Calculated properties

formula; symmetry; system; method; result
ZnSiN2; R3m; -; PBE+D2; lowest Γ-point phonon frequency excluding acoustic modes (imaginary reported as negative) 162.2 cm^-1
CsAg2I3; Cmcm, no. 63; -; SevenNet-0 (machine-learned potential); lowest Γ-point phonon frequency excluding acoustic modes (imaginary reported as negative) 17.51 cm^-1
TiRuIrAl; P4mm, no. 99; ε_biax = +1.2% in the (110) plane; DFT (PBEsol); lowest Γ-point phonon frequency excluding acoustic modes (imaginary reported as negative) 135.2 cm^-1
SrCaFeTaO6; F-43m, no. 216; -; MACE-MPA-0 (machine-learned potential); lowest Γ-point phonon frequency excluding acoustic modes (imaginary reported as negative) -188.5 cm^-1
PbFI; P4/nmm; -; DFT (PBEsol); "lowest Γ-point phonon frequency excluding acoustic modes (imaginary reported as negative) 40.20 cm^-1; mean electronic dielectric constant ε∞ 5.978; n∞ (orientational average) 2.445"
ScGa2AlSe6; R3; -; DFT (PBEsol); lowest Γ-point phonon frequency excluding acoustic modes (imaginary reported as negative) 60.71 cm^-1
ordered AlSe0.5S0.5; -; nanosheet, in the Ga2SeS lattice; PET-OMAD-S (machine-learned potential); lowest Γ-point phonon frequency excluding acoustic modes (imaginary reported as negative) 54.83 cm^-1
ordered In0.8Al0.2N; I4/mmm, no. 139; -; SevenNet-0 (machine-learned potential); lowest Γ-point phonon frequency excluding acoustic modes (imaginary reported as negative) -307.7 cm^-1
La2YLuO6; P3m1; -; DFT (PBE); "lowest Γ-point phonon frequency excluding acoustic modes (imaginary reported as negative) 57.73 cm^-1; mean electronic dielectric constant ε∞ 4.630; n∞ (orientational average) 2.152; extraordinary minus ordinary refractive index -0.044"
BaSr2Zr3O9; P-3m1, no. 164; -; rigid-ion Morse (force field); lowest Γ-point phonon frequency excluding acoustic modes (imaginary reported as negative) 31.55 cm^-1
CdHgZnTe3; P3m1, no. 156; -; PET-OMat-S+D3(BJ) (machine-learned potential); lowest Γ-point phonon frequency excluding acoustic modes (imaginary reported as negative) 15.82 cm^-1
WSeTe; P-6m2; +1.5% biaxial strain in the (0001) plane; DFT (LDA); lowest Γ-point phonon frequency excluding acoustic modes (imaginary reported as negative) 24.79 cm^-1
Au2PdIn; P4/mmm; -3% biaxial strain in the (001) plane; PET-MAD-S 1.6 (machine-learned potential); lowest Γ-point phonon frequency excluding acoustic modes (imaginary reported as negative) 55.28 cm^-1
AuCu2; P-3m1, no. 164; uniaxial strain ε = -3% along [0001]; EAM (force field); lowest Γ-point phonon frequency excluding acoustic modes (imaginary reported as negative) 89.31 cm^-1
c-boron nitride; -; uniaxial strain ε = +1.5% along [111]; DFT (PBEsol); lowest Γ-point phonon frequency excluding acoustic modes (imaginary reported as negative) 1005 cm^-1
HfSSe; P2/m, no. 10; (100) biaxial strain, ε∥ = +2.25%, ε⊥ = 0; PBE+D3(BJ); lowest Γ-point phonon frequency excluding acoustic modes (imaginary reported as negative) 54.78 cm^-1